Relaxed structures from a DFT study of interstitial Na at the Te core of the Frank partial of interstitial type in CdTe (F-43m)

They can include metastable forms and reference structures, such as a clean host or a free molecule. Learned potentials proposed many of the starting structures, and made any amorphous part.

The defect in the dipole's cell (Cd312NaTe312, charge +3), relaxed in r2SCAN:
625
Lattice="24.1519 -24.6526 0.0031 23.9229 24.6526 -0.1369 0 0 18.5481" pbc="T T T"
Te 33.352 -8.497 -0.065
Cd 36.125 -7.969 -0.071
Te 36.059 -5.068 -0.087
Cd 38.87 -4.845 -0.052
Te 28.094 -4.26 -0.062
Cd 30.827 -3.448 -0.068
Te 30.881 -0.553 -0.081
Te 22.601 -0.45 -0.052
Cd 25.321 0.46 -0.055
Te 25.302 3.309 -0.079
Te 33.52 3.33 -0.096
Te 17.009 3.387 -0.054
Cd 28.017 4.235 -0.09
Cd 19.758 4.276 -0.068
Te 28.035 7.085 -0.099
Cd 22.601 8.014 -0.087
Cd 30.701 8.104 -0.11
Cd 14.687 8.779 -0.056
Te 22.677 10.864 -0.096
Te 14.617 11.643 -0.066
Cd 17.398 12.186 -0.082
Cd 28.073 15.607 -0.123
Te 28.06 18.447 -0.13
Te 14.688 -12.55 0.01
Cd 17.248 -11.262 -0.008
Te 9.483 -9.491 0.002
Te 17.352 -8.411 0.003
Cd 12.044 -8.221 0.023
Cd 19.929 -7.165 -0.027
Te 12.185 -5.379 0.046
Cd 6.748 -5.146 0.018
Te 19.95 -4.299 -0.021
Cd 22.628 -3.307 -0.042
Te 6.712 -2.319 0.028
Cd 4.049 -1.399 0.013
Te 11.854 8.454 -0.041
Cd 11.91 5.665 0.134
Na 11.446 0.301 0.268
Cd 37.08 -0.258 0.702
Cd 40.569 -1.433 2.126
Cd 45.51 2.388 2.118
Cd 34.556 8.68 2.135
Cd 32.081 -7.407 2.249
Te 40.237 -5.802 2.229
Cd 43.006 -5.191 2.197
Te 43.165 -2.381 2.171
Te 26.758 -0.463 2.247
Cd 29.476 0.449 2.234
Te 7.97 1.415 2.202
Te 40.506 1.364 2.176
Te 29.429 3.302 2.231
Te 12.869 4.034 2.156
Cd 23.896 4.225 2.242
Cd 32.108 4.293 2.239
Te 37.396 4.543 2.216
Cd 15.654 4.585 2.225
Cd 39.986 5.77 2.178
Te 23.961 7.074 2.233
Te 32.103 7.18 2.2
Te 15.83 7.499 2.245
Cd 26.661 8.012 2.223
Cd 18.585 8.219 2.237
Te 26.725 10.858 2.211
Te 18.628 11.08 2.236
Te 34.686 11.52 2.171
Cd 21.363 11.854 2.221
Cd 29.388 11.879 2.201
Te 21.399 14.693 2.211
Te 29.448 14.732 2.194
Cd 24.092 15.589 2.199
Cd 32.032 15.935 2.201
Cd 16.076 16.022 2.224
Te 24.089 18.424 2.184
Cd 26.744 19.394 2.187
Cd 24.105 23.218 2.166
Te 24.216 -23.263 2.263
Te 21.389 -19.454 2.287
Cd 24.015 -18.425 2.282
Te 16.013 -16.075 2.316
Te 31.926 -15.724 2.259
Te 23.957 -15.604 2.28
Cd 18.613 -14.901 2.298
Cd 26.615 -14.647 2.264
Te 34.687 -12.372 2.266
Te 18.656 -12.071 2.302
Cd 13.288 -11.768 2.324
Te 26.621 -11.818 2.27
Cd 21.268 -10.925 2.284
Cd 29.317 -10.95 2.261
Te 37.416 -9.038 2.253
Te 21.308 -8.078 2.285
Te 29.336 -8.114 2.261
Cd 15.93 -7.533 2.28
Cd 23.978 -7.084 2.273
Te 8.196 -5.88 2.326
Te 15.966 -4.655 2.253
Te 32.096 -4.532 2.257
Te 24.022 -4.232 2.267
Cd 34.883 -3.993 2.275
Cd 18.54 -3.381 2.287
Cd 26.725 -3.318 2.259
Te 2.819 -2.418 2.325
Cd 8.089 -1.425 2.293
Cd 13.98 -1.239 2.288
Te 34.736 -1.006 2.31
Te 18.464 -0.488 2.269
Cd 21.186 0.477 2.26
Cd 5.27 2.369 2.269
Te 21.156 3.337 2.252
Te 5.071 5.189 2.257
Cd 7.7 6.134 2.255
Cd 10.557 9.45 2.296
Cd 13.334 12.743 2.25
Te 13.424 -8.927 2.362
Cd 10.779 -4.668 2.368
Te 10.938 -1.801 2.501
Cd 37.762 1.83 2.644
Cd 11.793 5.459 4.346
Te 38.993 -2.08 4.39
Cd 36.794 -0.282 4.367
Cd 38.883 -4.894 4.545
Cd 44.404 -1.427 4.512
Te 44.357 1.378 4.481
Te 33.567 3.353 4.541
Te 41.408 5.051 4.489
Cd 35.86 5.171 4.522
Te 28.047 7.083 4.536
Cd 22.587 8.008 4.549
Te 35.938 7.989 4.492
Cd 30.716 8.109 4.52
Cd 14.652 8.745 4.547
Cd 38.491 9.295 4.486
Te 22.673 10.858 4.536
Te 30.762 10.973 4.517
Cd 25.365 11.788 4.526
Cd 33.303 12.292 4.506
Te 25.414 14.631 4.515
Te 17.357 15.01 4.549
Cd 28.077 15.616 4.511
Cd 20.111 15.682 4.531
Te 20.123 18.507 4.524
Te 28.083 18.457 4.497
Cd 22.811 19.396 4.511
Te 22.868 22.227 4.495
Cd 25.459 -22.238 4.566
Te 25.302 -19.416 4.593
Cd 20.096 -18.52 4.615
Cd 27.943 -18.448 4.575
Te 20.009 -15.715 4.615
Te 27.918 -15.63 4.579
Cd 30.596 -14.759 4.564
Cd 22.64 -14.653 4.603
Te 14.699 -12.529 4.632
Te 30.619 -11.943 4.578
Te 22.63 -11.824 4.606
Cd 33.38 -11.329 4.577
Cd 17.251 -11.226 4.604
Cd 25.3 -10.856 4.594
Te 33.343 -8.48 4.574
Te 17.333 -8.378 4.593
Te 25.333 -8.014 4.594
Cd 36.121 -7.982 4.584
Cd 19.926 -7.172 4.6
Cd 28.032 -7.116 4.587
Cd 6.771 -5.12 4.639
Te 36.061 -5.086 4.623
Te 19.957 -4.307 4.58
Te 28.088 -4.263 4.583
Cd 30.823 -3.457 4.584
Cd 22.634 -3.306 4.579
Te 6.801 -2.289 4.628
Cd 4.117 -1.408 4.619
Te 30.827 -0.558 4.578
Te 22.619 -0.449 4.563
Cd 17.154 0.443 4.64
Cd 25.339 0.458 4.56
Te 3.948 1.411 4.551
Cd 41.726 2.266 4.555
Cd 8.989 2.397 4.635
Te 25.308 3.308 4.559
Te 16.971 3.378 4.552
Cd 28.02 4.232 4.555
Cd 19.732 4.266 4.565
Te 8.985 5.182 4.567
Te 19.859 7.144 4.558
Te 11.848 8.303 4.56
Te 14.594 11.61 4.564
Cd 17.373 12.17 4.553
Te 9.501 -9.515 4.653
Cd 12.02 -8.153 4.682
Cd 14.688 -4.025 4.708
Te 12.117 -5.311 4.758
Cd 33.466 0.438 4.77
Te 14.651 -1.139 4.893
Te 11.736 1.766 4.945
Cd 11.63 -1.076 5.127
Cd 37.79 2.003 5.609
Cd 40.46 -1.365 6.676
Cd 42.972 -5.17 6.831
Te 43.058 -2.353 6.802
Te 40.294 1.4 6.803
Cd 45.583 2.394 6.802
Cd 32.114 4.304 6.836
Te 37.379 4.486 6.799
Cd 39.936 5.778 6.768
Te 32.097 7.186 6.845
Cd 10.534 9.427 6.832
Te 26.722 10.86 6.843
Te 34.686 11.512 6.837
Cd 29.387 11.876 6.834
Te 21.408 14.689 6.844
Te 29.44 14.727 6.83
Cd 24.1 15.587 6.836
Cd 32.019 15.937 6.827
Te 24.11 18.422 6.824
Cd 26.767 19.395 6.819
Cd 24.155 23.231 6.792
Te 24.284 -23.25 6.922
Te 21.407 -19.452 6.931
Te 29.212 -19.403 6.907
Cd 24.03 -18.418 6.914
Te 16.001 -16.069 6.937
Te 31.907 -15.707 6.883
Te 23.973 -15.596 6.919
Cd 18.601 -14.892 6.924
Cd 26.635 -14.639 6.907
Te 34.689 -12.383 6.875
Te 18.639 -12.061 6.925
Te 26.639 -11.808 6.909
Cd 21.255 -10.925 6.923
Cd 29.335 -10.928 6.899
Te 37.422 -9.055 6.892
Te 21.295 -8.076 6.92
Te 29.375 -8.086 6.9
Cd 32.123 -7.343 6.894
Cd 23.965 -7.083 6.908
Te 40.206 -5.777 6.885
Te 32.171 -4.46 6.894
Te 24.004 -4.231 6.904
Cd 34.925 -3.707 6.895
Cd 18.614 -3.385 6.915
Cd 26.708 -3.321 6.898
Te 2.862 -2.418 6.933
Te 35.113 -0.741 6.891
Te 18.565 -0.504 6.927
Te 26.726 -0.466 6.894
Cd 29.436 0.436 6.895
Cd 21.253 0.484 6.897
Te 7.683 1.385 6.858
Cd 5.08 2.445 6.906
Te 21.16 3.342 6.881
Te 29.436 3.295 6.869
Cd 23.895 4.229 6.875
Cd 15.919 4.57 6.943
Cd 7.716 6.156 6.887
Te 23.963 7.077 6.864
Te 15.818 7.516 6.884
Cd 26.664 8.014 6.85
Cd 18.593 8.227 6.878
Cd 34.555 8.676 6.851
Te 18.633 11.083 6.867
Cd 21.371 11.85 6.855
Cd 13.336 12.729 6.888
Cd 16.075 16.044 6.867
Cd 13.295 -11.798 6.958
Te 13.441 -8.965 6.969
Cd 15.978 -7.647 6.964
Te 8.159 -5.885 6.97
Te 16.116 -4.794 6.983
Cd 8.083 -1.431 6.984
Te 12.99 4.762 7.019
Cd 10.679 -4.551 7.098
Te 10.757 -1.782 7.601
Te 12.051 2.191 7.648
Cd 9.235 2.537 8.845
Te 14.531 -0.906 8.867
Te 39.062 -2.012 9.08
Cd 44.386 -1.411 9.101
Cd 33.554 0.426 9.141
Te 44.256 1.396 9.077
Cd 41.628 2.365 9.091
Te 41.378 5.127 9.101
Te 35.989 7.83 9.126
Cd 38.495 9.253 9.134
Cd 33.279 12.324 9.142
Cd 28.075 15.612 9.149
Te 20.133 18.525 9.137
Te 28.071 18.45 9.145
Cd 22.816 19.419 9.132
Te 22.858 22.25 9.098
Te 25.299 -19.403 9.239
Cd 20.096 -18.504 9.241
Cd 27.936 -18.43 9.23
Te 20.002 -15.699 9.245
Te 27.932 -15.615 9.229
Cd 30.62 -14.759 9.223
Cd 22.638 -14.652 9.235
Te 30.628 -11.942 9.216
Te 22.63 -11.822 9.238
Cd 33.393 -11.343 9.195
Cd 25.301 -10.853 9.225
Te 33.352 -8.485 9.205
Te 25.331 -8.011 9.224
Cd 36.126 -7.961 9.2
Cd 19.935 -7.168 9.247
Cd 28.031 -7.113 9.213
Te 36.059 -5.061 9.185
Cd 38.871 -4.839 9.22
Te 28.092 -4.259 9.212
Cd 14.658 -3.756 9.173
Cd 30.827 -3.451 9.205
Cd 22.637 -3.309 9.233
Te 30.88 -0.554 9.193
Te 22.62 -0.451 9.228
Cd 17.055 0.325 9.239
Cd 25.334 0.461 9.221
Te 3.941 1.416 9.248
Te 25.31 3.31 9.193
Te 33.52 3.328 9.177
Cd 28.022 4.237 9.183
Cd 19.753 4.265 9.209
Cd 35.87 4.962 9.155
Te 9.069 5.282 9.191
Te 19.868 7.147 9.193
Te 28.037 7.086 9.172
Cd 22.594 8.012 9.182
Cd 30.704 8.105 9.162
Te 11.857 8.639 9.228
Cd 14.704 8.801 9.215
Te 22.675 10.862 9.175
Te 30.757 10.972 9.153
Te 14.643 11.671 9.204
Cd 25.369 11.784 9.164
Cd 17.422 12.204 9.19
Te 25.414 14.626 9.155
Te 17.384 15.037 9.178
Cd 20.138 15.703 9.161
Cd 25.471 -22.221 9.266
Te 14.691 -12.561 9.278
Cd 17.256 -11.286 9.266
Te 9.5 -9.498 9.279
Te 17.37 -8.44 9.278
Cd 12.052 -8.197 9.291
Te 12.236 -5.372 9.31
Cd 6.757 -5.124 9.296
Te 19.964 -4.305 9.253
Te 6.713 -2.302 9.295
Cd 4.056 -1.403 9.275
Te 17.026 3.338 9.253
Cd 11.833 5.895 9.457
Cd 37.085 -0.258 9.987
Te 8.091 1.56 11.313
Te 43.166 -2.375 11.448
Cd 40.569 -1.431 11.403
Cd 13.689 -1.041 11.423
Cd 45.496 2.393 11.398
Te 12.883 4.193 11.364
Cd 34.557 8.673 11.408
Te 34.688 11.512 11.444
Cd 24.102 23.223 11.435
Te 24.2 -23.26 11.546
Te 31.928 -15.741 11.531
Cd 26.618 -14.645 11.545
Te 34.685 -12.313 11.547
Te 26.623 -11.816 11.547
Cd 29.32 -10.949 11.534
Te 37.423 -9.02 11.524
Te 29.337 -8.113 11.535
Cd 15.943 -7.555 11.55
Cd 32.083 -7.409 11.526
Cd 23.979 -7.084 11.55
Te 40.24 -5.79 11.502
Cd 43.01 -5.185 11.471
Te 16.008 -4.696 11.515
Te 32.095 -4.533 11.532
Te 24.024 -4.232 11.547
Cd 34.883 -3.992 11.549
Cd 26.726 -3.318 11.536
Cd 8.081 -1.24 11.501
Te 26.761 -0.463 11.528
Cd 29.479 0.448 11.51
Cd 21.202 0.478 11.538
Te 40.502 1.366 11.457
Cd 5.388 2.394 11.456
Te 21.171 3.338 11.523
Te 29.431 3.301 11.506
Cd 23.905 4.228 11.514
Cd 32.109 4.291 11.513
Te 37.394 4.543 11.492
Cd 15.675 4.634 11.48
Te 5.061 5.204 11.53
Cd 39.984 5.77 11.456
Cd 7.702 6.104 11.523
Te 23.965 7.077 11.5
Te 32.102 7.178 11.474
Te 15.856 7.546 11.517
Cd 26.664 8.014 11.494
Cd 18.61 8.244 11.512
Te 26.727 10.86 11.482
Te 18.648 11.102 11.511
Cd 21.382 11.866 11.496
Cd 29.39 11.879 11.473
Cd 13.341 12.761 11.515
Te 21.408 14.704 11.484
Te 29.448 14.73 11.466
Cd 24.101 15.594 11.471
Cd 32.033 15.928 11.469
Cd 16.084 16.034 11.495
Te 24.09 18.428 11.456
Cd 26.743 19.399 11.454
Te 21.388 -19.449 11.562
Cd 24.016 -18.423 11.557
Te 16.012 -16.076 11.593
Te 23.958 -15.601 11.556
Cd 18.613 -14.905 11.577
Te 18.657 -12.076 11.585
Cd 13.29 -11.779 11.591
Cd 21.267 -10.925 11.561
Te 13.435 -8.944 11.62
Te 21.308 -8.078 11.565
Te 8.212 -5.894 11.586
Cd 10.791 -4.666 11.615
Cd 18.555 -3.392 11.567
Te 2.812 -2.417 11.588
Te 34.735 -1.005 11.585
Te 18.498 -0.504 11.565
Cd 10.532 9.521 11.588
Te 10.876 -1.832 11.66
Cd 37.758 1.832 11.925
Cd 11.794 5.572 13.536
Cd 36.793 -0.283 13.647
Te 38.994 -2.078 13.668
Te 3.993 1.426 13.737
Cd 25.497 -22.238 13.82
Cd 30.602 -14.76 13.827
Cd 38.884 -4.892 13.821
Te 6.804 -2.254 13.82
Cd 44.408 -1.425 13.791
Cd 25.338 0.459 13.84
Te 44.353 1.38 13.762
Cd 41.722 2.267 13.838
Cd 9.042 2.421 13.821
Te 25.309 3.308 13.834
Te 16.982 3.391 13.799
Te 33.566 3.353 13.818
Cd 28.021 4.233 13.829
Cd 19.738 4.27 13.825
Te 41.408 5.052 13.766
Cd 35.86 5.172 13.798
Te 28.047 7.083 13.809
Te 19.878 7.152 13.828
Cd 22.603 8.014 13.82
Te 35.937 7.99 13.769
Cd 30.717 8.107 13.793
Te 11.863 8.386 13.834
Cd 14.68 8.785 13.818
Cd 38.49 9.296 13.763
Te 22.686 10.866 13.812
Te 30.763 10.971 13.79
Te 14.609 11.648 13.833
Cd 25.376 11.795 13.8
Cd 17.39 12.194 13.823
Cd 33.305 12.286 13.778
Te 25.422 14.638 13.789
Te 17.367 15.032 13.822
Cd 28.083 15.627 13.779
Cd 20.123 15.694 13.804
Te 20.129 18.518 13.798
Te 28.09 18.47 13.763
Cd 22.817 19.403 13.784
Te 22.873 22.232 13.771
Te 25.305 -19.417 13.868
Cd 20.098 -18.52 13.893
Cd 27.945 -18.451 13.854
Te 20.009 -15.715 13.896
Te 27.924 -15.632 13.858
Cd 22.64 -14.653 13.88
Te 14.696 -12.528 13.909
Te 30.621 -11.943 13.853
Te 22.63 -11.824 13.883
Cd 33.38 -11.322 13.877
Cd 17.25 -11.227 13.886
Cd 25.301 -10.856 13.87
Te 9.505 -9.523 13.921
Te 33.344 -8.475 13.857
Te 17.334 -8.38 13.879
Cd 12.033 -8.174 13.937
Te 25.334 -8.014 13.871
Cd 36.123 -7.98 13.857
Cd 19.926 -7.172 13.88
Cd 28.033 -7.117 13.862
Cd 6.774 -5.088 13.862
Te 36.062 -5.084 13.897
Te 19.959 -4.308 13.873
Te 28.089 -4.263 13.859
Cd 14.698 -3.972 13.907
Cd 30.824 -3.459 13.86
Cd 22.634 -3.306 13.859
Cd 4.116 -1.393 13.871
Te 30.828 -0.559 13.855
Te 22.617 -0.449 13.85
Cd 17.092 0.433 13.88
Te 11.755 1.671 13.852
Te 9.006 5.205 13.851
Te 12.151 -5.337 13.995
Te 14.6 -1.117 14.01
Cd 33.466 0.439 14.044
Cd 11.541 -1.141 14.274
Cd 37.788 2.004 14.889
Cd 40.461 -1.366 15.955
Cd 39.937 5.781 16.045
Cd 42.973 -5.17 16.108
Te 43.06 -2.353 16.078
Te 7.734 1.363 16.058
Te 40.29 1.398 16.084
Cd 5.096 2.397 16.111
Cd 45.607 2.39 16.07
Te 29.434 3.296 16.145
Cd 23.892 4.228 16.148
Cd 32.113 4.305 16.112
Te 37.379 4.489 16.075
Te 13.07 4.806 16.147
Cd 7.692 6.178 16.138
Te 23.965 7.076 16.14
Te 32.096 7.187 16.12
Cd 26.665 8.012 16.125
Cd 18.652 8.278 16.146
Cd 34.553 8.679 16.127
Te 26.722 10.858 16.119
Te 18.657 11.125 16.141
Te 34.685 11.516 16.115
Cd 21.396 11.875 16.13
Cd 29.386 11.871 16.107
Te 21.42 14.71 16.119
Te 29.431 14.722 16.102
Cd 24.113 15.6 16.11
Cd 32.009 15.924 16.084
Cd 16.075 16.044 16.143
Te 24.12 18.434 16.097
Cd 26.776 19.408 16.084
Cd 24.168 23.23 16.066
Te 24.312 -23.25 16.178
Te 21.412 -19.456 16.206
Cd 24.033 -18.421 16.188
Te 15.999 -16.066 16.215
Te 31.912 -15.693 16.161
Te 23.975 -15.599 16.193
Cd 18.598 -14.889 16.203
Cd 26.637 -14.642 16.182
Te 34.693 -12.402 16.167
Te 18.637 -12.057 16.208
Cd 13.295 -11.793 16.235
Te 26.64 -11.811 16.184
Cd 21.254 -10.925 16.199
Cd 29.334 -10.929 16.174
Te 37.422 -9.055 16.167
Te 13.44 -8.957 16.247
Te 21.294 -8.077 16.2
Te 29.376 -8.087 16.175
Cd 15.967 -7.613 16.23
Cd 32.124 -7.342 16.176
Cd 23.965 -7.083 16.184
Te 8.116 -5.897 16.218
Te 40.207 -5.777 16.16
Te 16.082 -4.752 16.229
Te 32.172 -4.46 16.171
Te 24.004 -4.232 16.184
Cd 34.927 -3.71 16.172
Cd 18.6 -3.373 16.194
Cd 26.708 -3.322 16.174
Te 2.884 -2.404 16.201
Cd 8.003 -1.481 16.224
Te 35.112 -0.742 16.168
Te 18.518 -0.49 16.186
Te 26.725 -0.467 16.172
Cd 29.434 0.437 16.171
Cd 21.222 0.486 16.167
Te 21.153 3.345 16.151
Cd 15.98 4.676 16.151
Te 5.062 5.215 16.177
Te 15.883 7.601 16.154
Cd 10.551 9.406 16.151
Cd 13.337 12.731 16.161
Cd 10.675 -4.687 16.315
Te 12.66 2.075 16.392
Te 10.696 -1.89 16.746
Te 14.494 -0.891 18.217
Te 44.27 1.394 18.344
Cd 8.464 2.667 18.33
Cd 14.599 -3.81 18.422
Te 39.058 -2.018 18.354
Cd 44.393 -1.414 18.376
Cd 33.553 0.429 18.419
Cd 41.642 2.363 18.362
Cd 35.87 4.966 18.43
Te 41.382 5.125 18.374
Te 35.988 7.835 18.402
Cd 38.493 9.263 18.41
Te 30.755 10.972 18.429
Cd 25.37 11.783 18.441
Cd 33.275 12.327 18.417
Te 25.412 14.626 18.432
Cd 20.127 15.696 18.437
Te 20.132 18.519 18.412
Cd 22.816 19.417 18.407
Te 22.867 22.249 18.371
Cd 25.492 -22.23 18.527
Te 25.3 -19.412 18.513
Cd 20.099 -18.507 18.515
Cd 27.938 -18.449 18.502
Te 20.004 -15.702 18.518
Te 27.931 -15.632 18.502
Cd 30.61 -14.758 18.496
Cd 22.639 -14.654 18.507
Te 30.626 -11.942 18.492
Te 22.631 -11.824 18.511
Cd 33.395 -11.356 18.482
Cd 25.301 -10.853 18.498
Te 25.333 -8.013 18.498
Cd 28.031 -7.114 18.486
Cd 17.056 0.42 18.481
Te 3.974 1.42 18.501
Te 9.07 5.304 18.456
Te 19.875 7.155 18.469
Te 17.373 15.022 18.454
